Computed values

| Formula | System | Theory | Remark | log10(R_Mo(110)/R_SiO₂) for uptake at 150 °C |
|---|---|---|---|---|
| bare Mo(110) as against amorphous SiO₂ with 4.1 × 10¹⁴ OH/cm² | initial uptake of tricarbonyl(trimethylenemethane)ruthenium after the inhibitor butanal (100 Pa; a layer with a one-molecule gap in each cell wherever it stays), precursor gas at 10 Pa | transition-state theory on r²SCAN+rVV10 (no better than guessing on published processes) | this method missed its lab check on sticking probabilities; first steps on ideal surfaces, not a film's selectivity; one patch of a glass that a learned potential made; the reference surface relaxed to a lower form; the slab has a lower form; this approach missed its lab check on selectivity; uptake on Mo(110) is rough | -17.7 |